{"compound": "paraelectric barium aluminum oxide", "system": "P substituting for O (5-fold site), 1-in-24 replacement", "method": "MACE-MPA-0 (machine-learned potential)", "energy of substitution [eV]": 6.36}
{"compound": "GaPtSr", "space_group": "P6_3/mmc, no. 194", "system": "Cd substituting for Ga, 1-in-8 replacement", "method": "DFT (LDA)", "remark": "doubtful: it includes the strain energy of another functional's geometry", "energy of substitution [eV]": 0.68}
{"compound": "ClHgIn", "space_group": "I4/mmm, no. 139", "system": "Pb substituting for In, 1-in-10 replacement", "method": "DFT-HSE06", "remark": "doubtful: it includes the strain energy of another functional's geometry", "energy of substitution [eV]": 0.52}
{"compound": "C6Ta4TiW", "space_group": "P3m1, no. 156", "system": "Zr substituting for Ta (site 2 of 4), 1-in-16 replacement", "method": "DFT-PBEsol", "energy of substitution [eV]": -0.40}
{"compound": "CrMoN4Ti2", "space_group": "P3m1, no. 156", "system": "W substituting for Cr, 1-in-4 replacement", "method": "AM05", "remark": "doubtful: it includes the strain energy of another functional's geometry", "energy of substitution [eV]": -0.26}
{"compound": "I2La2Sn", "space_group": "R-3m, no. 166", "system": "Sr substituting for La, 1-in-14 replacement", "method": "r2SCAN+D3(BJ)", "energy of substitution [eV]": 0.58}
{"compound": "H6PtRb2", "space_group": "Fm-3m, no. 225", "system": "Cs substituting for Rb, 1-in-16 replacement", "method": "DFT (LDA)", "remark": "doubtful: it includes the strain energy of another functional's geometry", "energy of substitution [eV]": 0.06}
{"compound": "Bi2O7Si2", "space_group": "C2/m, no. 12", "system": "In substituting for Si, 1-in-6 replacement", "method": "PET-OMAD-S+D3(BJ) (machine-learned potential)", "energy of substitution [eV]": 6.05}
{"compound": "Cr2O8RbSc", "space_group": "C2/m, no. 12", "system": "S substituting for O (site 1 of 3), 1-in-24 replacement", "method": "r2SCAN+rVV10", "remark": "doubtful: it includes the strain energy of another functional's geometry", "energy of substitution [eV]": 2.87}
{"compound": "purple plague (gold dialuminide)", "system": "Pb substituting for Al, 1-in-16 replacement", "method": "PET-OMat-S (machine-learned potential)", "energy of substitution [eV]": 1.47}
{"compound": "In3Pd2", "space_group": "P-3m1, no. 164", "system": "Ta substituting for Pd, 1-in-12 replacement", "method": "PET-OMat-S (machine-learned potential)", "energy of substitution [eV]": 2.68}
{"compound": "AsPd4Sn3Sr2", "space_group": "P-4m2, no. 115", "system": "Ag substituting for Pd (site 3 of 3), 1-in-16 replacement", "method": "DFT-PBEsol", "energy of substitution [eV]": 0.94}
{"compound": "Ge3Si", "space_group": "Pmma, no. 51", "system": "Ga substituting for Ge (site 3 of 3), 1-in-24 replacement", "method": "DFT-PBEsol", "energy of substitution [eV]": 0.31}
{"compound": "CdHg3Se5Zn", "space_group": "Imm2, no. 44", "system": "Bi substituting for Se (site 4 of 5), 1-in-15 replacement", "method": "AM05", "remark": "doubtful: it includes the strain energy of another functional's geometry", "energy of substitution [eV]": 1.98}
{"compound": "NbRu6Ta2Ti3", "space_group": "P-3m1, no. 164", "system": "Zr substituting for Ta, 1-in-8 replacement", "method": "SOGGA11", "remark": "doubtful: it includes the strain energy of another functional's geometry", "energy of substitution [eV]": -0.57}
{"compound": "Nb3CN2", "space_group": "P21", "system": "As substituting for N (site 1 of 2), 1 in 8", "method": "PET-MAD-S 1.6 (machine-learned potential)", "energy of substitution [eV]": 4.42}
{"compound": "Z phase (CrNNb)", "system": "Sn substituting for Cr, 1-in-8 replacement", "method": "vdW-DF-cx", "remark": "doubtful: it includes the strain energy of another functional's geometry", "energy of substitution [eV]": 2.67}
{"compound": "Sb5SeY6", "space_group": "C2/m, no. 12", "system": "Si substituting for Sb (site 2 of 3), 1-in-15 replacement", "method": "DFT-r2SCAN", "energy of substitution [eV]": 1.13}
{"compound": "La2BiO2", "space_group": "I4/mmm", "system": "Be substituting for Bi, 1 in 5", "method": "PET-OMat-S (machine-learned potential)", "energy of substitution [eV]": 2.83}
{"compound": "cubic perovskite BaMoO3", "space_group": "Pm-3m, no. 221", "system": "K substituting for Ba, 1-in-8 replacement", "method": "PET-OMAD-S (machine-learned potential)", "energy of substitution [eV]": 1.58}
{"compound": "GeHfRu2", "space_group": "Fm-3m, no. 225", "system": "Pb substituting for Ge, 1-in-8 replacement", "method": "DFT-HSE06", "energy of substitution [eV]": 1.82}
{"compound": "FeCo2Ga", "space_group": "Fm-3m", "system": "Re substituting for Ga, 1 in 8", "method": "PET-OMat-S (machine-learned potential)", "energy of substitution [eV]": 1.79}
{"compound": "BaPd6Ge4", "space_group": "P-6m2", "system": "Zn substituting for Ge (9-fold site), 1 in 12", "method": "DFT-PBEsol", "energy of substitution [eV]": 0.22}
{"compound": "N8Nb3Ti4V", "space_group": "Cm, no. 8", "system": "Mo substituting for Ti (site 3 of 4), 1-in-12 replacement", "method": "r2SCAN+SOC", "energy of substitution [eV]": 3.35}